Simulation summary

Cl-covered Ge(110), reaction SiH4(g) + Cl* → H* + SiH3Cl(g) (exchange with a surface group; the two bonds swap partners) at a surface Ge atom, surface cell area 1.36 nm² / transition-state theory on RPBE//r2SCAN+rVV10 (remark: not checked against measurements; includes the strain of a crowded layer) / log10 of the rate of crossing the barrier in s⁻¹ (from the gas at 1 Torr, per free site, 300 °C): -18.5 / log10 of the rate of crossing the barrier in s⁻¹ (from the gas at 1 Torr, per free site, 400 °C): -15.4 / log10 of the rate of crossing the barrier in s⁻¹ (from the gas at 1 Torr, per free site, 500 °C): -13.0
gaseous P(CF3), name: (trifluoromethyl)phosphorus / binary-encounter-Bethe (BEB) theory on Hartree-Fock orbitals with an ωB97M-V threshold (remark: not checked against measurements) / peak total electron-impact ionization cross section: 7.19 Å² / electron energy at the peak of the ionization cross section: 96 eV
substitutional nitrogen impurity (N_O) in amorphous In-Ga-Zn-O of composition In:Ga:Zn = 1:3:2, oxygen site, original nearest neighbors: Ga 1.84 Å, Zn 1.88 Å, In 2.22 Å / HSE (remark: a learned potential made the glass; not checked against measurements, and a related check on crystals missed; one site in one model) / reaction energy of filling the O vacancy (negative if favourable) (from ½N2, charge 0 when empty and -1 when filled, Fermi level at the conduction band minimum): -0.56 eV / reaction energy of filling the O vacancy (negative if favourable) (from ½N2, charge +2 when empty and -1 when filled, Fermi level at the conduction band minimum): -1.40 eV
clean Cu(111) surface, Hf atom (bonded to 2 Cl and 10 C) of intact adsorbed HfCp2Cl2, surface concentration Γ = 1.14 nm⁻² / PBEsol ΔSCF on r2SCAN+rVV10 geometries (remark: its lab check passed, but had no case like this; its calibration, in a metal, may not carry over; a charge-transfer final state, so the main line may lie higher; less sure for a transition metal in a compound) / core-level Hf 4f7/2 binding energy (from the Fermi level, calibrated to one measured line): 16.04 eV
iridium (Fm-3m), free-standing 1.09 nm thick (110) film, 8 atomic layers thick, top surface covered by an ordered fluorine overlayer at 9.5 atoms nm⁻² / PBEsol on rescaled r2SCAN geometries (remark: functionals differ widely on its moments) / density of states at the Fermi level (per atom of the conductor): 1.18 states/(eV atom)
alpha-quartz SiO2 (P3221), C on O's site next to C on O's site, charge +1, spin 1/2, about C1 symmetry, nucleus: Si with 2 O at 1.57 Å and 2 C at 1.82 to 1.87 Å, 1.87 Å from the atom with the most spin / HSE (remark: this charge is never the stable one; the isotropic part lacks core polarization) / principal ²⁹Si hyperfine value (smallest in size): 50.2 MHz / principal ²⁹Si hyperfine value (middle in size): 50.4 MHz / principal ²⁹Si hyperfine value (largest in size): -57.8 MHz
H/Si(110) (1 H on each first-layer Si), BCl3 adsorbed, 1.25 nm² surface unit cell, gas-phase pressure of 10 Pa / transition-state theory on optB88-vdW//r2SCAN+rVV10 (remark: not checked against measurements) / log10 of the equilibrium fractional coverage by the intact molecule, ignoring reactions (250 °C): -8.3
HfN (Fm-3m), randomly placed Si atoms on Hf sites, 2.9 per 100 lattice sites, or 6% of the Hf sites, atoms at rest, averaged over directions / PBEsol + Kubo-Greenwood (remark: not checked against measurements) / residual resistivity: 27.9 μΩ cm / residual resistivity per defect concentration: 9.7 μΩ cm per % of sites